When a freestanding (211)-oriented antipolar Pbca Hf0.5Zr0.5O2 thin film with a thickness of 5 cation layers (indexed with a = 10.0 Å, b = 5.2 Å, c = 5.1 Å, alternating Hf/Zr layers, coverage of 4 H2O per 90 Å² surface cell on each side) is calculated with PBEsol on r²SCAN+rVV10 geometries (remark: not checked against measurements; sensitive to the arrangement of H), the magnitude of the difference between its faces' vacuum levels is 0.40 eV.
When a freestanding (100)-oriented antipolar Pbca HfO2 thin film with a thickness of 6 cation layers (Miller indices referred to a 10.0 × 5.2 × 5.0 Å cell, under -3% biaxial strain, clean surfaces) is calculated with HSE06 on r²SCAN+rVV10 geometries (remark: not checked against measurements; it may have no barrier to the lower form; only metastable), the magnitude of the difference between its faces' vacuum levels is 0.06 eV.
When a free-standing (01-11) film of 6 cation layers cut from hexagonal (P-3m1) La2O3 (indexing cell 3.9 × 3.9 × 6.1 Å, surface cell 2×1, NH3 coverage per face: 3 per 55 Å²) is calculated with LDA on r²SCAN+rVV10 geometries (remark: not checked against measurements; some molecules are loosely bound and turn easily; sensitive to the arrangement of H), the magnitude of the difference between its faces' vacuum levels is 0.00 eV.
When a free-standing (001) film of 6 cation layers cut from antipolar orthorhombic (Pbca) ZrO2 (indexed on a 10.1 × 5.3 × 5.1 Å cell, with 2 HF taken up on each face per 53 Å² cell) is calculated with r²SCAN+rVV10 (remark: not checked against measurements; sensitive to the arrangement of H), the magnitude of the difference between its faces' vacuum levels is 0.00 eV.
When an unsupported ultrathin film of rutile-phase GeO2 (P42/mnm) consisting of 4 cation planes parallel to (110) (2 adsorbed HCl per face in a 2×1 cell (36 Å²)) is calculated with PBEsol on r²SCAN+rVV10 geometries (remark: not checked against measurements; sensitive to the arrangement of H), the magnitude of the difference between its faces' vacuum levels is 0.01 eV.